Simulation summary

HSE06 on r2SCAN geometries gives an O atom (bonded to 1 In, 1 Ga and 1 Zn; 3.59 Å from the defect) at interstitial H (charge +1; as a hydroxyl; nearest metals Zn at 2.4 Å, Zn at 2.4 Å, Ga at 2.7 Å, In at 2.9 Å and Zn at 3.4 Å) in InGaZnO4 in a low-density amorphous state at 4.75 g/cm³ (remark: such values missed their lab check; a learned potential made the glass) a C_Q(¹⁷O) of 4.55 MHz.